Simulation summary

r2SCAN+rVV10 gives the reaction Si-O + HBr → Si-Br + H-O of one molecule with one Si-O bond in SiOₓ (amorphous, x = 1.75, cell formula Si40O70) (in the final state of the reaction at Si in 4-fold O coordination, cleaving a typical 1.62 Å bond to O that linked 2 Si at an angle of 127°) (remark: the glass is a bond-switching model; the attacked bond doesn't fully break) a distance from the attacked Si to the leaving O of 2.02 Å, a distance from the attacked Si to the molecule's Br of 2.29 Å, a distance from the molecule's Br to the transferred H of 3.14 Å and a distance from the leaving O to the transferred H of 0.99 Å.